Relaxed structures from a DFT study of interstitial Fe in GaAl7N8 (Cm)

They can include metastable forms and reference structures, such as a clean host or a free molecule. Learned potentials proposed many of the starting structures, and made any amorphous part.

A periodic cell (Al28FeGa4N32, atomic moments summing to 2 μB), relaxed in r2SCAN with forces of up to 0.15 eV/Å left:
65
Lattice="-5.0094 -6.2314 -5.3961 5.0094 -6.2314 5.3961 -5.0098 -6.2314 5.3975" pbc="T T T"
Al -4.916 -7.717 -2.651
Al -2.477 -3.127 -1.865
N -4.357 -9.358 -1.834
Al -2.461 -9.359 -1.791
N -4.357 -6.19 -1.781
Al -2.466 -6.22 -1.807
N -1.857 -3.127 -0.147
N -6.962 -9.359 -0.009
Ga -5.01 -9.359 -0.013
N -1.887 -9.359 0.009
Al -4.996 -6.236 -0.002
N -1.942 -6.242 -0.006
N -4.379 -10.953 0.896
Al -7.499 -10.928 0.881
Al -2.486 -10.917 0.897
N 0.628 -10.889 0.909
N -4.379 -7.765 0.896
Al -2.486 -7.801 0.896
N 0.628 -7.828 0.909
Al -2.542 -4.699 0.888
N 0.639 -4.659 0.91
N 0.639 -1.595 0.91
Fe -1.21 -3.127 1.786
N -6.898 -14.027 2.707
Al -4.997 -14.026 2.704
N -6.882 -10.922 2.661
Al -4.99 -10.92 2.666
N -1.873 -10.902 2.688
Al 0.02 -10.907 2.687
Al -4.99 -7.799 2.666
N -1.873 -7.816 2.688
Al 0.021 -7.811 2.686
Al 0.093 -4.769 2.746
N -1.855 -13.926 2.765
N -1.856 -4.792 2.766
N -4.358 -9.36 3.521
N 0.635 -9.359 3.539
N -4.433 -15.59 3.602
Al -2.553 -15.59 3.605
N -4.383 -12.461 3.553
Al -2.486 -12.434 3.607
Al -2.468 -9.359 3.568
N -4.383 -6.257 3.552
Al -2.486 -6.284 3.607
N 0.652 -6.297 3.614
Al 2.544 -6.267 3.589
Al -4.913 -9.359 5.284
Al -4.998 -15.59 5.405
Ga -5.008 -12.468 5.394
N -1.886 -12.458 5.4
N -1.948 -9.358 5.385
Ga 0.011 -9.359 5.377
N -1.886 -6.26 5.4
Al 0.013 -6.25 5.393
Ga -5.007 -6.248 5.393
N 3.067 -6.243 5.39
Al -2.489 -14.021 6.277
Al -2.475 -10.917 6.304
N 0.599 -10.946 6.317
Al -2.475 -7.8 6.304
N 0.599 -7.772 6.317
Al 2.468 -7.786 6.283
N -1.872 -14.026 8.057
N -1.889 -10.922 8.103
Al 0.012 -10.924 8.101

A periodic cell (Al28FeGa4N32, charge +1, atomic moments summing to 2.9 μB), relaxed in r2SCAN with forces of up to 0.20 eV/Å left:
65
Lattice="-5.0094 -6.2314 -5.3961 5.0094 -6.2314 5.3961 -5.0098 -6.2314 5.3975" pbc="T T T"
Al -4.973 -7.795 -2.669
Al -2.368 -3.232 -1.872
Al -7.522 -9.358 -1.774
N -4.374 -9.353 -1.83
Al -2.485 -9.333 -1.798
Al -2.512 -6.252 -1.801
N -4.409 -6.233 -1.794
Al -5.059 -12.399 0.038
N -6.967 -9.359 0.017
N -1.9 -9.351 -0.001
Ga -5.017 -9.342 0
Al -5.005 -6.243 0.004
N -1.956 -6.234 -0.005
Ga -0.008 -6.226 -0.007
N -1.899 -3.12 0.006
Al -7.528 -10.922 0.892
N -4.387 -10.917 0.923
Al -2.503 -10.898 0.903
N 0.606 -10.885 0.914
N -4.401 -7.762 0.917
Al -2.516 -7.796 0.888
N 0.612 -7.82 0.892
Al -2.499 -4.68 0.904
N 0.607 -4.641 0.92
N 0.602 -1.59 0.93
Al -0.057 -7.796 2.615
N -6.912 -14.02 2.701
Al -5.016 -14.021 2.737
N -6.869 -10.98 2.663
Al -4.972 -10.931 2.696
N -1.91 -10.912 2.702
Al -0.013 -10.934 2.684
Al -4.997 -7.786 2.693
N -1.926 -7.796 2.686
N -1.909 -4.664 2.702
Al -0.014 -4.648 2.691
N -1.856 -14.028 2.785
N 0.613 -9.39 3.506
Al 2.58 -6.122 3.525
N -4.408 -15.58 3.604
N -4.372 -12.469 3.57
Al -2.485 -12.459 3.627
N -4.437 -9.352 3.591
Al -2.527 -9.351 3.577
N -4.394 -6.231 3.553
Al -2.497 -6.232 3.584
N 0.576 -6.194 3.565
Fe 1.461 -7.82 4.507
Al -5.006 -15.588 5.394
N -1.9 -12.453 5.418
Ga -0.069 -9.429 5.435
Al -4.992 -9.347 5.4
N -1.984 -9.343 5.382
Ga -5.004 -6.238 5.389
N -1.924 -6.238 5.388
N 3.048 -6.239 5.392
Al -2.508 -14.02 6.292
N 0.623 -10.956 6.321
Al -2.519 -10.901 6.291
Al -2.511 -7.785 6.306
Al 2.605 -7.792 6.445
N 0.607 -7.744 6.377
N -1.9 -14.017 8.093
N -1.863 -10.85 8.062
Al 0.032 -10.894 8.096

A periodic cell (Al28FeGa4N32, charge -4, net moment 2 μB), relaxed in HSE06 with forces of up to 0.14 eV/Å left:
65
Lattice="-5.0094 -6.2314 -5.3961 5.0094 -6.2314 5.3961 -5.0098 -6.2314 5.3975" pbc="T T T"
Al -4.915 -7.809 -2.739
N -4.371 -6.233 -1.921
Al -2.48 -9.344 -1.787
Al -2.383 -6.235 -1.783
Al -2.479 -3.123 -1.786
N -4.361 -9.292 -1.729
N -6.917 -12.464 0.018
N -1.981 -12.464 0.014
N -6.967 -9.307 -0.007
Ga -5.046 -9.317 0.048
N -1.915 -9.347 0.029
Al -0.002 -9.26 0.007
Al -4.659 -6.232 0.01
Al -0.001 -3.204 0.008
N -1.914 -3.118 0.03
Al -5.005 -12.464 0.066
N -2.617 -6.233 0.081
N 0.599 -10.879 0.845
N 0.597 -1.585 0.843
Al -7.546 -10.866 0.863
N -4.424 -10.895 0.897
Al -2.527 -10.912 0.94
N -4.425 -7.844 1.034
Al -2.53 -7.813 0.958
Al -2.53 -4.653 0.958
N 0.733 -8.11 1.193
N 0.735 -4.349 1.196
Fe 0.637 -6.23 1.344
N -6.96 -14.081 2.612
N -6.956 -10.851 2.615
N -1.776 -14.091 2.669
Al -5.019 -13.986 2.725
Al -5.015 -10.942 2.724
Al 0.095 -10.888 2.658
N -1.776 -10.837 2.669
Al -0.028 -7.878 2.83
Al -4.99 -7.808 2.768
N -1.918 -7.816 2.769
N -1.918 -4.649 2.769
Al -0.029 -4.586 2.832
N -3.968 -12.464 3.012
N -4.385 -15.561 3.61
Al -2.507 -15.532 3.613
Al -2.252 -12.464 3.553
N -4.385 -9.368 3.611
Al -2.506 -9.397 3.612
N -4.362 -6.233 3.582
Al -2.478 -6.233 3.619
Al 2.477 -6.233 3.57
N 0.649 -9.404 3.665
N 0.584 -6.233 3.684
Ga -5.141 -12.469 4.698
N -1.644 -12.464 5.346
N -1.957 -9.39 5.387
Ga -0.036 -9.379 5.443
Ga 4.975 -6.232 5.395
Al -2.452 -13.922 6.337
Al -2.451 -11.005 6.337
Al -2.538 -7.832 6.257
N 0.585 -7.802 6.294
Al 2.482 -7.785 6.337
N 0.584 -10.852 6.429
N -1.839 -14.025 8.182
N -1.839 -10.905 8.182
Al 0.02 -10.889 8.164

A periodic cell (Al28FeGa4N32, charge -3, net moment 1 μB), relaxed in HSE06 with forces of up to 0.29 eV/Å left:
65
Lattice="-5.0094 -6.2314 -5.3961 5.0094 -6.2314 5.3961 -5.0098 -6.2314 5.3975" pbc="T T T"
Al -4.992 -7.782 -2.734
N -4.427 -6.218 -1.882
Al -2.556 -6.222 -1.876
N -4.369 -9.287 -1.791
Al -2.469 -9.332 -1.793
Al -2.491 -3.105 -1.8
N -2.208 -6.174 -0.062
N -6.912 -12.441 0.023
Ga -0.028 -12.435 -0.015
N -1.955 -9.388 0.017
N -6.912 -9.302 -0.006
Ga -4.993 -9.302 0.022
Al -4.876 -6.22 -0.028
N -1.899 -3.106 0.009
Al 0.009 -3.111 0.012
Al -5.007 -12.47 0.066
N -4.406 -10.904 0.898
Al -2.514 -10.919 0.897
N 0.595 -10.869 0.864
Al -7.541 -10.839 0.883
Al -2.461 -7.785 0.881
Al -2.478 -4.651 0.918
N 0.6 -1.552 0.878
N -4.357 -7.753 0.957
N 0.678 -4.398 1.072
N 0.849 -8.217 1.299
Fe 0.785 -6.178 1.454
N -6.955 -14.019 2.642
N -1.869 -14.029 2.676
N -6.912 -10.888 2.678
Al -5 -10.87 2.669
N -1.858 -10.874 2.67
Al 0.025 -10.869 2.654
Al -4.928 -7.795 2.736
N -1.915 -7.809 2.726
N -1.905 -4.654 2.734
Al -5.018 -14.04 2.794
Al -0.026 -7.893 2.838
Al -0.043 -4.586 2.793
N -4.269 -12.386 3.322
Al 2.491 -6.24 3.505
N -4.333 -15.643 3.567
Al -2.488 -15.553 3.611
Al -2.432 -12.441 3.574
N -4.381 -9.361 3.614
Al -2.5 -9.377 3.607
N -4.332 -6.243 3.58
Al -2.453 -6.226 3.616
N 0.626 -9.422 3.701
N 0.58 -6.243 3.69
Ga -5.254 -12.973 4.98
N -1.747 -12.45 5.32
Al -5.02 -15.426 5.368
N -1.944 -9.358 5.398
N 3.032 -6.24 5.377
Ga -0.012 -9.377 5.485
Al -2.455 -10.963 6.334
Al -2.524 -7.793 6.267
Al 2.49 -7.79 6.298
Al -2.433 -13.938 6.401
N 0.634 -10.94 6.368
N 0.599 -7.783 6.36
N -1.813 -10.871 8.149
Al 0.057 -10.925 8.129
N -1.756 -14.048 8.195

A periodic cell (Al28FeGa4N32, charge +3, net moment 5 μB), relaxed in HSE06:
65
Lattice="-5.0094 -6.2314 -5.3961 5.0094 -6.2314 5.3961 -5.0098 -6.2314 5.3975" pbc="T T T"
Al -4.769 -7.644 -2.616
N -4.409 -9.358 -1.895
Al -2.46 -9.357 -1.805
Al -2.451 -6.206 -1.802
Al -2.463 -3.128 -1.83
N -4.354 -6.145 -1.749
N -6.96 -9.358 0.026
Ga -5.021 -9.359 -0.006
N -1.91 -9.359 -0.011
Al -0.014 -9.358 0.027
N -1.929 -6.26 -0.013
N -1.857 -3.128 0.046
Al -2.617 -4.799 0.837
N -4.387 -10.954 0.87
Al -7.506 -10.922 0.921
Al -2.495 -10.902 0.884
N 0.625 -10.892 0.918
N -4.387 -7.764 0.87
Al -2.495 -7.816 0.884
N 0.625 -7.824 0.918
N 0.599 -4.618 0.93
N 0.599 -1.634 0.93
Fe -1.022 -3.134 1.789
Al -4.978 -10.933 2.644
Al -4.977 -7.785 2.644
N -1.85 -14.079 2.673
N -6.944 -14.017 2.695
Al -5.038 -14.026 2.714
N -6.868 -10.908 2.703
N -1.868 -10.933 2.673
Al 0.025 -10.886 2.691
N -1.868 -7.784 2.673
Al 0.025 -7.832 2.691
N -1.853 -4.64 2.673
Al 0.255 -4.841 2.782
N -4.37 -12.478 3.548
N -4.342 -9.359 3.462
Al -2.444 -9.359 3.519
N -4.371 -6.239 3.548
N -4.466 -15.59 3.607
Al -2.481 -12.451 3.593
N 0.653 -9.359 3.576
Al -2.481 -6.266 3.593
N 0.657 -6.343 3.648
Al 2.56 -6.282 3.596
Al -2.626 -15.589 3.726
Al -4.737 -9.357 5.203
Ga -5.002 -12.487 5.387
N -1.914 -12.482 5.384
Al -0.021 -12.469 5.406
N -1.992 -9.358 5.36
Ga -0.029 -9.358 5.378
Ga -5.001 -6.229 5.387
N -1.914 -6.236 5.384
Al -0.02 -6.249 5.406
N 3.082 -6.226 5.385
Al 2.396 -7.688 6.235
Al -2.497 -14.026 6.317
Al -2.468 -10.922 6.285
N 0.56 -10.94 6.328
Al -2.469 -7.795 6.286
N 0.563 -7.778 6.329
N -1.858 -14.042 8.099
N -1.938 -10.932 8.092
Al -0.03 -10.923 8.11

A periodic cell (Al28FeGa4N32, charge +4, net moment 2 μB), relaxed in DD-RSH-CAM with forces of up to 0.11 eV/Å left:
65
Lattice="-5.0094 -6.2314 -5.3961 5.0094 -6.2314 5.3961 -5.0098 -6.2314 5.3975" pbc="T T T"
Al -5.103 -7.7 -2.665
N -4.301 -9.346 -1.96
N -4.416 -6.228 -1.803
Al -2.539 -6.208 -1.807
Al -2.273 -9.346 -1.554
N -6.859 -12.333 -0.074
Al -0.092 -3.115 -0.099
N -1.951 -12.456 0.002
Al -4.958 -12.419 -0.016
N -6.943 -9.346 -0.036
Al -4.958 -6.273 -0.017
N -1.951 -6.237 0.002
N -1.948 -3.115 -0.015
Ga -5.017 -9.347 0.07
Al 0.064 -9.347 0.07
N -1.832 -9.346 0.159
Al -7.501 -10.868 0.906
N -4.368 -10.92 0.915
N -4.368 -7.773 0.915
Al -2.538 -4.669 0.88
Al -2.488 -10.915 0.979
N 0.632 -10.897 0.952
Al -2.488 -7.777 0.979
N 0.632 -7.796 0.952
N 0.687 -4.558 0.962
N 0.687 -1.672 0.962
N -6.974 -14.083 2.659
Al -4.986 -14.031 2.691
N -1.939 -14.037 2.666
N -6.914 -10.917 2.69
Al -5.022 -10.909 2.691
Al -0.011 -10.894 2.729
Al -5.022 -7.784 2.691
Al -0.011 -7.799 2.729
Al -0.094 -4.762 2.732
N -1.939 -4.656 2.666
N -1.91 -10.908 2.767
N -1.91 -7.785 2.767
N -4.469 -15.578 3.622
Al -2.541 -15.578 3.581
N -4.415 -12.469 3.56
Al -2.516 -12.492 3.564
N -4.443 -9.347 3.578
Al -2.561 -9.346 3.599
N 0.594 -9.346 3.578
Al 2.496 -9.346 3.573
Al 2.47 -6.253 3.59
N -4.415 -6.224 3.56
Al -2.517 -6.201 3.564
N 0.594 -6.233 3.593
N -1.85 -12.592 5.323
Ga -5.036 -18.618 5.361
Ga -5.036 -12.538 5.361
Ga 0.025 -9.346 5.405
N -2.043 -9.346 5.518
Al -2.336 -11.135 6.181
Al -2.336 -7.558 6.182
Al -2.492 -14.056 6.302
N 0.564 -10.951 6.309
Al 2.471 -7.793 6.276
N 0.564 -7.741 6.309
Fe -3.29 -9.347 7.225
N -1.904 -14.007 8.086
Al 0.023 -10.893 8.088
N -1.965 -10.841 8.055

A periodic cell (Al28FeGa4N32, charge +1, net moment 3 μB), relaxed in DD-RSH-CAM:
65
Lattice="-5.0094 -6.2314 -5.3961 5.0094 -6.2314 5.3961 -5.0098 -6.2314 5.3975" pbc="T T T"
Al -4.884 -7.67 -2.626
N -4.379 -9.359 -1.853
Al -2.467 -9.359 -1.803
N -4.363 -6.168 -1.766
Al -2.462 -6.22 -1.807
Al -2.48 -3.127 -1.834
N -1.907 -3.127 -0.05
N -6.956 -9.359 0.011
Ga -5.006 -9.359 -0.008
N -1.897 -9.359 -0.002
Al 0.004 -9.359 0.01
N -1.936 -6.255 -0.011
N -4.383 -10.957 0.888
Al -7.502 -10.923 0.902
Al -2.49 -10.91 0.891
N 0.626 -10.887 0.914
N -4.383 -7.76 0.889
Al -2.49 -7.808 0.891
N 0.626 -7.831 0.914
Al -2.547 -4.744 0.865
N 0.622 -4.649 0.915
N 0.622 -1.605 0.915
Fe -0.935 -3.127 1.786
N -6.913 -14.024 2.697
Al -5.007 -14.028 2.706
N -1.9 -14.002 2.719
N -6.882 -10.915 2.684
Al -4.989 -10.929 2.656
N -1.876 -10.917 2.683
Al 0.018 -10.894 2.688
Al -4.989 -7.789 2.657
N -1.876 -7.801 2.683
Al 0.018 -7.824 2.688
N -1.9 -4.716 2.719
Al 0.125 -4.816 2.77
N -4.383 -12.467 3.549
N -4.36 -9.359 3.495
N -4.383 -6.251 3.549
N -4.433 -15.59 3.603
Al -2.489 -12.455 3.593
Al -2.462 -9.359 3.552
N 0.634 -9.359 3.55
Al -2.489 -6.263 3.593
N 0.646 -6.318 3.63
Al 2.547 -6.266 3.589
Al -2.559 -15.59 3.659
Al -4.872 -9.359 5.233
Ga -4.999 -12.479 5.389
N -1.899 -12.471 5.392
Al 0 -12.461 5.406
N -1.962 -9.359 5.375
Ga 0.001 -9.359 5.381
Al 0 -6.257 5.406
Ga -4.999 -6.239 5.388
N -1.899 -6.247 5.392
N 3.074 -6.231 5.385
Al -2.492 -14.026 6.298
Al -2.481 -10.918 6.293
N 0.599 -10.942 6.322
Al -2.481 -7.8 6.293
N 0.599 -7.775 6.322
Al 2.463 -7.743 6.261
N -1.873 -14.033 8.08
N -1.904 -10.925 8.094
Al 0.002 -10.921 8.102

A periodic cell (Al28FeGa4N32, charge -1, net moment 1 μB), relaxed in DD-RSH-CAM with forces of up to 0.11 eV/Å left:
65
Lattice="-5.0094 -6.2314 -5.3961 5.0094 -6.2314 5.3961 -5.0098 -6.2314 5.3975" pbc="T T T"
Al -4.952 -7.801 -2.691
N -4.356 -9.352 -1.846
Al -2.463 -9.374 -1.814
N -4.393 -6.238 -1.819
Al -2.493 -6.219 -1.817
Al -2.44 -3.034 -1.809
N -6.956 -12.438 0.023
N -1.842 -12.41 -0.003
N -6.968 -9.355 -0.029
Ga -5.017 -9.317 -0.027
N -1.882 -9.345 -0.011
Al -5.003 -6.275 -0.024
N -1.961 -6.229 -0.01
Ga -0.022 -6.222 0.02
N -1.838 -3.138 0.049
Al -5.08 -12.345 0.083
Al -7.521 -10.877 0.929
Al -2.496 -10.907 0.882
N 0.63 -10.876 0.894
N -4.395 -10.838 0.922
N -4.358 -7.764 0.872
Al -2.496 -7.795 0.867
N 0.613 -7.815 0.902
Al -2.505 -4.663 0.896
N 0.634 -1.587 0.92
N 0.583 -4.664 0.952
N -4.184 -13.621 1.159
Al -4.944 -7.785 2.649
N -6.883 -14.027 2.693
Al -4.971 -13.975 2.732
N -6.882 -10.9 2.705
Al -4.996 -10.897 2.704
N -1.905 -10.919 2.68
Al 0.004 -10.935 2.652
N -1.931 -7.809 2.675
Al -0.051 -7.813 2.655
N -1.911 -4.668 2.696
Al -0.01 -4.663 2.712
N -1.818 -14.031 2.755
N 0.64 -9.418 3.413
N -4.343 -6.242 3.539
N -4.415 -15.581 3.587
Al -2.51 -15.58 3.577
Al -2.495 -12.469 3.584
N -4.386 -12.421 3.629
Al -2.542 -9.374 3.559
N -4.421 -9.341 3.585
Al 2.513 -6.348 3.602
Al -2.465 -6.232 3.589
N 0.555 -6.185 3.585
Fe 0.957 -7.941 4.751
Al -4.992 -15.585 5.392
N -1.901 -12.474 5.376
Ga -0.242 -9.599 5.394
Al -4.96 -9.36 5.406
N -2.133 -9.447 5.39
Ga -4.944 -6.227 5.367
Al -2.492 -14.029 6.266
Al -2.568 -10.989 6.34
N 0.6 -11.024 6.326
Al -2.481 -7.807 6.293
Al 2.658 -7.727 6.355
N -1.776 -14.02 7.963
N -1.891 -10.946 8.101
Al 0.002 -10.933 8.103

A periodic cell (Al28FeGa4N32, charge -2), relaxed in DD-RSH-CAM with forces of up to 0.21 eV/Å left:
65
Lattice="-5.0094 -6.2314 -5.3961 5.0094 -6.2314 5.3961 -5.0098 -6.2314 5.3975" pbc="T T T"
Al -4.983 -7.786 -2.716
Al -2.524 -6.233 -1.859
Al -2.464 -9.341 -1.797
N -4.391 -6.232 -1.841
Al -2.464 -3.124 -1.797
N -4.362 -9.247 -1.727
N -1.974 -6.234 -0.074
N -6.899 -12.464 0.039
Al -4.994 -12.464 0.021
Al 0.017 -9.386 0.046
N -6.968 -9.292 0.022
Ga -5.029 -9.258 0.049
N -1.886 -9.349 0.002
Al -4.906 -6.233 -0.007
N -1.885 -3.117 0.002
Al 0.018 -3.08 0.047
Al -7.519 -10.874 0.893
N -4.396 -10.885 0.866
Al -2.505 -10.906 0.86
N 0.617 -10.936 0.9
Al -2.423 -7.792 0.919
Al -2.422 -4.675 0.919
N 0.617 -1.529 0.901
N -4.319 -7.736 0.969
N 0.618 -8.163 1.191
N 0.621 -4.297 1.197
Fe 0.697 -6.23 1.574
Al -5.006 -14.063 2.608
Al -5.006 -10.867 2.609
N -6.896 -14.021 2.68
N -1.874 -14.035 2.655
N -6.896 -10.908 2.68
N -1.875 -10.894 2.655
Al 0.025 -10.911 2.679
Al -4.945 -7.79 2.733
N -1.928 -7.825 2.767
N -1.928 -4.64 2.767
Al -0.052 -7.942 2.856
Al -0.052 -4.521 2.859
N -4.339 -12.465 3.231
Al 2.465 -6.233 3.422
Al -2.434 -12.465 3.55
N -4.399 -15.541 3.617
Al -2.515 -15.527 3.629
N -4.399 -9.388 3.618
Al -2.515 -9.401 3.629
N -4.342 -6.233 3.584
Al -2.462 -6.233 3.636
N 0.536 -6.232 3.65
N 0.648 -9.448 3.666
Ga -4.99 -12.465 4.987
N -1.74 -12.464 5.288
N 3.021 -6.233 5.339
N -1.958 -9.405 5.418
Ga -0.019 -9.439 5.443
Ga 4.969 -6.233 5.37
Al -2.51 -7.823 6.289
N 0.613 -7.812 6.261
Al 2.505 -7.792 6.256
Al -2.567 -13.873 6.382
Al -2.566 -11.054 6.382
N 0.691 -10.96 6.364
N -1.788 -14.074 8.15
N -1.787 -10.855 8.15
Al 0.065 -10.907 8.128

A periodic cell (Al28FeGa4N32, charge -3, net moment 1 μB), relaxed in DD-RSH-CAM with forces of up to 0.11 eV/Å left:
65
Lattice="-5.0094 -6.2314 -5.3961 5.0094 -6.2314 5.3961 -5.0098 -6.2314 5.3975" pbc="T T T"
Al -5.001 -7.79 -2.74
N -4.463 -6.218 -1.902
Al -2.61 -6.215 -1.912
Al -7.487 -9.326 -1.79
N -4.371 -9.285 -1.784
Al -2.467 -9.318 -1.783
Al -2.486 -3.109 -1.801
N -2.305 -6.179 -0.101
N -6.914 -12.447 0.028
Ga -0.028 -12.43 -0.021
N -1.96 -9.385 0.035
N -6.888 -9.326 -0.015
Ga -4.975 -9.322 0.025
Al -4.866 -6.218 -0.029
N -1.891 -3.119 0.012
Al -5.007 -12.471 0.065
N -4.404 -10.917 0.914
Al -2.516 -10.928 0.899
N 0.59 -10.865 0.867
Al -7.547 -10.842 0.877
Al -2.485 -7.787 0.893
Al -2.495 -4.659 0.911
N 0.593 -1.543 0.875
N -4.378 -7.763 0.966
N 0.752 -4.35 1.11
N 0.911 -8.215 1.287
Fe 0.778 -6.21 1.382
N -6.961 -14.01 2.638
Al 0.008 -10.866 2.65
N -1.874 -14.029 2.676
N -6.916 -10.89 2.672
Al -4.999 -10.882 2.68
N -1.872 -10.882 2.675
N -1.918 -7.822 2.731
N -1.893 -4.657 2.72
Al -5.013 -14.038 2.787
Al -0.02 -7.888 2.809
Al -4.917 -7.792 2.753
Al -0.02 -4.588 2.776
N -4.294 -12.393 3.378
Al 2.487 -6.227 3.482
N -4.317 -15.623 3.578
Al -2.443 -12.446 3.585
N -4.38 -9.37 3.62
Al -2.501 -9.385 3.615
N -4.317 -6.236 3.581
Al -2.437 -6.229 3.615
N 0.627 -9.417 3.686
N 0.56 -6.235 3.684
Ga -5.399 -12.966 4.964
N -1.746 -12.454 5.328
Al -5.011 -15.407 5.377
N -1.928 -9.354 5.397
Al -4.985 -9.348 5.42
N 3.032 -6.24 5.368
Ga -0.003 -9.365 5.472
Al -2.532 -7.801 6.267
Al 2.497 -7.788 6.294
Al -2.364 -13.978 6.399
Al -2.411 -10.947 6.376
N 0.618 -10.928 6.373
N 0.606 -7.778 6.358
Al 0.078 -10.911 8.145
N -1.739 -14.056 8.208
N -1.776 -10.841 8.183

A periodic cell (Al28FeGa4N32, charge -4, net moment 2 μB), relaxed in DD-RSH-CAM with forces of up to 0.11 eV/Å left:
65
Lattice="-5.0094 -6.2314 -5.3961 5.0094 -6.2314 5.3961 -5.0098 -6.2314 5.3975" pbc="T T T"
Al -4.921 -7.804 -2.743
N -4.377 -6.233 -1.925
Al -2.476 -9.334 -1.782
Al -2.41 -6.238 -1.805
Al -2.474 -3.134 -1.78
N -4.36 -9.276 -1.723
N -6.919 -12.464 0.021
N -6.963 -9.305 -0.006
N -1.914 -9.338 0.033
Al 0.002 -9.26 0.012
Al -4.663 -6.232 0.008
Al 0.004 -3.204 0.015
N -1.913 -3.128 0.035
Al -5.008 -12.465 0.063
Ga -5.045 -9.314 0.054
N -2.622 -6.233 0.072
N 0.595 -10.881 0.845
N 0.593 -1.581 0.843
Al -7.551 -10.862 0.862
N -4.422 -10.899 0.894
Al -2.525 -10.914 0.926
N -4.428 -7.84 1.042
Al -2.541 -7.811 0.958
Al -2.54 -4.656 0.958
N 0.745 -8.124 1.205
N 0.75 -4.33 1.214
Fe 0.625 -6.227 1.342
N -6.963 -14.085 2.602
N -6.955 -10.851 2.608
N -1.781 -14.085 2.659
Al -5.02 -13.989 2.717
Al -5.013 -10.938 2.714
Al 0.089 -10.894 2.654
N -1.78 -10.843 2.658
Al -0.019 -7.902 2.839
Al -4.979 -7.811 2.779
N -1.908 -7.819 2.766
N -1.909 -4.646 2.767
Al -0.02 -4.56 2.842
N -3.982 -12.464 3.043
Al 2.469 -6.234 3.517
N -4.376 -15.555 3.614
Al -2.501 -15.524 3.614
Al -2.256 -12.464 3.551
N -4.375 -9.374 3.615
Al -2.5 -9.404 3.613
N -4.347 -6.233 3.581
Al -2.466 -6.232 3.62
N 0.652 -9.419 3.669
N 0.558 -6.232 3.674
Ga -5.206 -12.472 4.677
N -1.642 -12.464 5.332
N -1.952 -9.393 5.387
Ga -0.034 -9.382 5.448
N 3.017 -6.233 5.385
Ga 4.97 -6.231 5.385
Al -2.544 -7.837 6.254
N 0.586 -7.798 6.292
Al 2.483 -7.783 6.322
Al -2.435 -13.913 6.366
Al -2.434 -11.012 6.366
N 0.581 -10.856 6.437
N -1.817 -14.052 8.202
N -1.816 -10.879 8.203
Al 0.031 -10.885 8.175

A periodic cell (Al28FeGa4N32, charge +4, net moment 4 μB), relaxed in DD-RSH-CAM with forces of up to 0.18 eV/Å left:
65
Lattice="-5.0094 -6.2314 -5.3961 5.0094 -6.2314 5.3961 -5.0098 -6.2314 5.3975" pbc="T T T"
Al -5.13 -7.7 -2.631
N -4.36 -9.359 -1.875
N -4.416 -6.234 -1.795
Al -2.528 -6.226 -1.793
Al -2.505 -3.127 -1.846
Al -2.283 -9.359 -1.566
N -6.87 -12.355 -0.059
Al -0.128 -3.127 -0.121
Al -4.971 -12.419 -0.013
Ga -0.018 -12.436 -0.01
N -6.957 -9.359 -0.022
Ga -5.017 -9.359 0.041
Al -4.971 -6.298 -0.014
Ga -0.018 -6.28 -0.01
N -1.963 -6.24 0.011
N -1.988 -3.127 -0.012
Al 0.052 -9.358 0.074
N -1.845 -9.359 0.153
Al -7.514 -10.878 0.909
N -4.376 -10.934 0.921
N 0.622 -10.908 0.948
N -4.376 -7.783 0.921
N 0.622 -7.809 0.948
Al -2.533 -4.696 0.898
N 0.649 -4.61 0.936
N 0.649 -1.645 0.936
Al -2.496 -10.93 0.965
Al -2.496 -7.787 0.965
Fe 1.52 -3.128 1.819
N -6.956 -14.083 2.691
Al -5.004 -14.036 2.73
N -1.962 -14.042 2.681
N -6.918 -10.928 2.697
Al -5.023 -10.929 2.684
Al -0.018 -10.919 2.711
Al -5.024 -7.789 2.684
Al -0.017 -7.799 2.71
N -1.962 -4.675 2.681
N -1.912 -10.925 2.752
N -1.912 -7.793 2.752
Al -0.121 -4.786 2.765
Al -2.552 -9.359 3.544
N -4.469 -15.59 3.628
Al -2.555 -15.59 3.603
N -4.421 -12.475 3.569
Al -2.537 -12.486 3.582
N -4.441 -9.359 3.579
N 0.587 -9.359 3.555
N 0.593 -6.252 3.601
Al 2.481 -6.26 3.603
N -4.421 -6.242 3.569
Al -2.537 -6.232 3.582
N -1.861 -12.594 5.337
Ga 0.199 -9.358 5.386
N 3.047 -6.246 5.407
N -2.091 -9.359 5.486
Al -2.294 -11.147 6.249
Al -2.294 -7.571 6.249
Al -2.505 -14.071 6.305
N 0.527 -10.963 6.32
N 0.527 -7.755 6.32
Al 2.477 -7.79 6.294
N -1.909 -14.021 8.093
N -1.947 -10.866 8.087
Al 0.005 -10.913 8.126
